First-principles data

Compound  Space group  Case  Theory  Remark  Result
Sc5MnCu4(1 1 0) slab  #123  9.0 Å film  r²SCAN  -  vacuum work function 3.44 eV
WCo2  #227  -  r²SCAN  -  V/N 12.3 Å³/atom
TiGa6AlAs8  #1  far pair  PBEsol+DMFT  -  largest paramagnetic-state d-shell local moment at long times 0.258 μ_B; largest instantaneous d-shell magnetic moment 1.520 μ_B
ordered MoSe1.25Te0.75  #8  -  r²SCAN+D3(BJ)  -  a 27.52 Å; unit-cell parameter b 3.387 Å; c-axis lattice parameter 5.863 Å; β (conventional cell) 102.3 degrees
RuCu4Ni4  #139  -  r²SCAN  -  longitudinal wave velocity of the polycrystalline aggregate 5.560 km s⁻¹; speed of sound (shear waves, polycrystal) 2.782 km s⁻¹; Debye temperature from elastic constants 413.1 K
MoAl4  #8  substitutional Mg on the Mo site (MgMo) (10-fold site), 1 in 6  MS-B86bl  -  near-Fermi-level density of states (DOS, window half-width ≈ 0.4 eV) 0.297 states/eV per atom
Sr2YSbO6(0 1 0) slab  #14  8.8 Å film  HSE  -  surface energy per unit area 1.26 J m⁻²
ordered Ba0.5Sr0.5Al(1 1 0) slab  #63  8.8 Å film  r²SCAN  -  vacuum work function 2.72 eV
HfMoFe4  #216  substitutional Ti on the Hf site (TiHf), 1 in 4  r²SCAN  doubtful  near-Fermi-level density of states (DOS, window half-width ≈ 0.4 eV) 0.784 states/eV per atom; spin polarization P close to the Fermi level 39.78 %; net magnetic moment of the simulation cell (spin only) 38.69 μ_B; largest local magnetic moment (spin contribution) 2.617 μ_B
LiFeSi2O6  #15  -  r²SCAN+rVV10  not the ground state  net spin moment 0.50 μB per atom
Y7Pt2Se2  Imm2  (010) surface, 15.1 Å film  GGA-PBEsol  -  vacuum work function 3.63 eV
Cd2ZnS2Te(11-20) slab  #156  6.2 Å film  r²SCAN+D3(BJ)  -  calculated Eg^dir 1.995 eV
ordered YGa0.2Al0.8(1 1 0) slab  #123  5.0 Å film  LDA  -  vacuum work function 3.36 eV
Ir3Zn  P-6m2  -  GGA-PBEsol  -  compression modulus 304 GPa
VMoAs4(0 1 0) slab  #8  4.9 Å film  r²SCAN+SOC  -  vacuum work function 4.56 eV
Co3Si  #194  substitutional W on the Co site (WCo), 1 in 18  HISS  -  near-Fermi-level density of states (DOS, window half-width ≈ 0.4 eV) 0.327 states/eV per atom
Hf4SSe6Te  Cm  sheet, 2 layers  r²SCAN+D3(BJ)  -  cleavage energy 0.34 J m⁻²
ordered Al0.5In1.5Ge2O7  #166  -  GGA-PBEsol  -  electron effective mass m* 0.21 m_0
mitrofanovite Pt3Te4  -  substitutional Sc on the Pt site (ScPt) (next to 3 Pt and 3 Te), 1 in 12  GGA-PBEsol  -  substitution energy E_sub -1.01 eV
AgSbH4F2  #139  -  GGA-PBEsol  -  V/N 14.7 Å³/atom
H4MnO2Br2  #12  substitutional Te on the Br site (TeBr), 1 in 8  r²SCAN  not the ground state  a 7.823 Å; unit-cell parameter b 9.087 Å; c-axis lattice parameter 3.865 Å; average of the 2 shortest interatomic distances from the doping site 2.464 Å; change in cell volume per atom 1.033 %
CdAs2  #98  substitutional Sc on the Cd site (ScCd), 1 in 8  optPBE-vdW  doubtful: it includes the strain energy of another functional's geometry  substitution energy E_sub -0.92 eV
Li2PdBr6  #162  neutral Li interstitial (Li_{i}), 27-atom cell  M05-2X  doubtful  calculated widest DOS gap near the Fermi level EF 2.697 eV; calculated gap between the highest occupied and lowest unoccupied levels 2.697 eV
Hf4ZnGaN2  #187  substitutional Co on the Zn site (CoZn), 1 in 4  BEEF-vdW  doubtful  substitution energy E_sub 0.81 eV
Ir2Al3  P-3m1  -  GGA-PBEsol  -  near-Fermi-level density of states (DOS, window half-width ≈ 0.4 eV) 0.487 states/eV per atom
La2Pt3NiAl4  #115  neutral Pt interstitial (Pt_{i}), 30-atom cell, from the pure elements  PET-MAD-S 1.6 (machine-learned potential)  -  formation enthalpy -0.94 eV
SiO2  C2/c  V substituting for Si (site 1 of 2), 16.7% V  r²SCAN  -  calculated gap between the highest occupied and lowest unoccupied levels 0.746 eV
YRhAu2  #119  neutral Y-on-Au antisite (YAu) (site 2 of 2), 32-atom cell  r²SCAN+D3(BJ)  -  near-Fermi-level density of states (DOS, window half-width ≈ 0.4 eV) 0.389 states/eV per atom
Sr2CaAs2O8  #166  -  GGA-PBEsol  -  harmonic mean of the directional hole effective masses 2.314 m_0; VRH shear modulus G 39.99 GPa; E_VRH 105.1 GPa; elastic stiffness constant C11 142.7 GPa; elastic stiffness constant C12 54.20 GPa; elastic stiffness constant C13 63.42 GPa
Ga6Al2N5As3  P1  neutral As interstitial, 32-atom cell  r²SCAN  -  near-Fermi-level density of states (DOS, window half-width ≈ 0.4 eV) 0.081 states/eV per atom
In2B2As3Sb(0 1 0) slab  #8  9.3 Å film  HSE  -  calculated Eg 0.76 eV
BaAl2S4(1 0 0) slab  #125  3.8 Å film  GGA-PBEsol  -  EA 2.77 eV